* diamond cubic silicon (space group Fd-3m), pair made of a substitutional Te dopant and a substitutional C dopant, charge +1, spin 1/2, about C3v symmetry, nucleus: Si with 1 C at 1.92 Å and 3 Si at 2.36 to 2.41 Å, 1.92 Å from the atom with the most spin, mean of 3 alike: r2SCAN on HSE06 geometries (remark: sensitive to the k-mesh; rough, as it's sensitive to the k-mesh; the isotropic part lacks core polarization) isotropic HFCC of ²⁹Si 23.0 MHz, anisotropic HF interaction constant b for ²⁹Si (defined by A∥ = a + 2b) 0.80 MHz
* amorphous SiO2 terminated with free OH groups at 1.4 per nm², etch step (*O)2Si(OH)2 + H2O(g) + H2O(g) → (*O)Si(OH)3 + *OH + H2O(g) (H2O breaking the Si-O back bond, with a second H2O as the proton's relay; once the site has reacted with 1 H2O), Si site with initial Si-O bond lengths of 1.61, 1.62, 1.63 and 1.63 Å, cleavage of the 1.63 Å bond, 1.45 nm² surface cell: RPBE//r2SCAN+rVV10 (remark: not checked against measurements; a better way to the gas may need less; one patch of a glass that a learned potential made; one site of one small amorphous model; the surface is metastable, as it has a lower form) desorption energy E_des of the volatile product 0.10 eV
* a-AlF3, reaction Al* + 3 F* + pyridine(g) → Al vacancy + AlF3(py)(g) (py = pyridine) at a top Al atom (originally bonded to 5 F), A = 1.39 nm² per surface cell: RPBE//r2SCAN+rVV10 (remark: not checked against measurements; one site of one small amorphous model) energy of the overall reaction per atom removed 0.89 eV
* β2(2×4) GaAs (001) slab with an otherwise bare surface, reaction Al(CH3)2* → AlCH3* + CH3* (decomposition of an adsorbed fragment; the group's CH3 moves to a surface Ga atom that is two bonds from its site, and its Al atom bonds to a surface As atom that is bonded to its site) at a threefold atom at the trench's edge and the dimer atom that it bears (Ga-CH3 and As-Al(CH3)2), lateral cell area of 2.55 nm²: r2SCAN+rVV10 (remark: the surface rearranged as it relaxed) C–Ga distance for the bond formed in the reaction, in the product 1.96 Å, Al–As distance for the bond formed in the reaction, in the product 2.38 Å
* rhombohedral Bi2Se3 (space group R-3m), K on Bi's site, with the pure elements as reservoirs: rev-vdW-DF2 with HSE06 band edges (remark: not checked against measurements) formation energy with the Fermi level at midgap -0.36 eV, energetically most favorable charge state, Fermi level halfway between VBM and CBM -2 e
* reaction Ir(EtCp)(chd)* → Ir(cyclo[C(CHCH3)CHCHCHCH])(chd)* + H* on Ir(211) precovered with 7.7 NH per nm², 1.82 nm² cell, chd: 1,3-cyclohexadiene: rev-vdW-DF2 length of the breaking C-H bond in the transition state 1.45 Å, imaginary frequency of the transition state (magnitude, rigid slab) 779 cm^-1, net Bader charge of the adsorbate at the transition state -0.34 e, ΔZPE‡ (forward) -0.17 eV
* ordered Ga0.75Al0.25P (space group P-43m), Ti replacing Al, alloy with ordered site occupancies: r2SCAN with HSE06 band edges (remark: less sure for a partly filled d or f shell; this method missed its lab check) transition level ε(0/+) measured from the VBM 0.99 eV, transition level ε(0/+) measured down from the CBM 1.30 eV, transition level ε(-/0) measured from the VBM 1.66 eV, transition level ε(-/0) measured down from the CBM 0.63 eV
* SnF4(001), reaction Sn* + 4 F* + 2 PEt3(g) → Sn vacancy + SnF4(PEt3)2(g) at a top Sn atom (originally bonded to 6 F), A = 1.65 nm² per surface cell: RPBE//r2SCAN+rVV10 (remark: not checked against measurements) energy of the overall reaction per atom removed -0.23 eV
* wurtzite GaN (space group P63mc), K on Ga's site, charge -1, spin 1/2, about Cs symmetry, nucleus: Ga with 4 N at 1.93 to 1.95 Å, 4.59 Å from the atom with the most spin, mean of 2 alike: DFT-HSE06 (remark: rough, as it's sensitive to the k-mesh; the isotropic part lacks core polarization) smallest-magnitude principal value of the ⁶⁹Ga hyperfine tensor 1.02 MHz, ⁶⁹Ga A-tensor eigenvalue of intermediate magnitude 1.13 MHz, largest-magnitude principal value of the ⁶⁹Ga hyperfine tensor 9.38 MHz
* β-Si3N4(0001) with 6.0 NH2 and 6.0 NH per nm², Ta atom (in C8H21N3Ta; bonded to 3 N, and to N of the surface) of the adsorbed product of the step N-Ta(NtBu)(NEt2)2* + NH3 → N-Ta(NtBu)(NH2)(NEt2)* + HNEt2 (earlier: Ta(NtBu)(NEt2)3 binds at N-H and loses NEt2 as HNEt2), coverage 0.67 per nm²: r2SCAN ΔSCF on r2SCAN+rVV10 geometries (remark: its lab check passed, but had no case like this; its calibration, in a metal, may not carry over; the product may have lower forms; less sure for a transition metal in a compound) EB(Ta 4f7/2) (adsorbate-free surface E_vac = 0, calibrated to one experimental line) 28.43 eV
* reaction Co(EtCp)2(g) + AlCl3(g) + 13/2 H2(g) → CoAl(s) + 7 C2H4(g) + 3 HCl(g): r2SCAN+rVV10//rev-vdW-DF2 (remark: this method missed its lab check, putting depositions too far uphill) reaction energy (electronic) 4.06 eV, ΔG_rxn (200 °C, each gas at 1 bar) 2.64 eV, ΔG_rxn (300 °C, each gas at 1 bar) 2.24 eV, ΔG_rxn (400 °C, each gas at 1 bar) 1.86 eV
* Rh(cycloocta-1,5-diene)(C5H5)_ads + O_ads → Rh(cyclo[CCH2CH2CHCHCH2CH2CH])(C5H5)_ads + OH_ads on the (100) facet of rhodium, cod: 1,5-cyclooctadiene: optB88-vdW//rev-vdW-DF2 (remark: this method puts whole depositions too far uphill; an adsorbate's ring lies on the surface, and has nearly left its metal) surface reaction energy ΔE, each adsorbate in its own cell -2.00 eV
* Cu(100) with one Cu atom 5.4 Å below the surface replaced by Rh: BEEF-vdW on rescaled rev-vdW-DF2 geometries (remark: the same calculation in rev-vdW-DF2 missed its lab check on pure metals) substitution energy of Rh for Cu relative to bulk Rh and bulk Cu -0.08 eV
* AlN (space group F-43m), Zn on Al's site at the intrinsic stacking fault on (111), charge -1: r2SCAN (VASP) (remark: not checked against measurements; uncertain by about 0.02 eV from the potential step across the fault) dopant segregation energy at the site closest to the fault plane, taken from the side of the polar fault with the lower dopant energy, negative values meaning segregation is favored 0.381 eV, minimum segregation energy over sites near the planar fault, for the side of the polar fault on which the defect has the lower energy, negative if bound to the fault -0.014 eV
* lone Ga adatom on an octahedrally coordinated (1T) PtSe2 monolayer: r2SCAN+rVV10 (remark: this method missed its lab check on metal adatoms; may depend on the cell and k-mesh) adatom binding energy relative to the free atom (negative = bound) -1.840 eV
* a-Ga-Zn-O (cation ratio Ga:Zn = 1:1), O atom (of a hydroxyl; neighbours Ga at 1.87 Å (which has 4 O), Zn at 2.10 Å (4 O); H at 0.961 Å; 0.96 Å from the defect) at interstitial H (charge -1; as a hydroxyl; nearest metals Ga at 2.4 Å, Ga at 2.6 Å, Zn at 2.7 Å, Ga at 2.8 Å and Ga at 2.8 Å): DFT-r2SCAN (remark: not checked against measurements; a learned potential made the glass; metals trap two of the electrons; without the cell's charged background, about 0.2 eV higher per unit of positive charge; with the core hole its sign may differ) O 1s binding energy shift without final-state effects, relative to the O average in the defect-free film 0.89 eV, O 1s binding energy shift without final-state effects, relative to the same atom in the absence of the defect 1.35 eV